Calculated properties

At the PBEsol level, Al3GaAs4 (space group No. 38) shows a mean atomic volume of 23 Å³ per atom.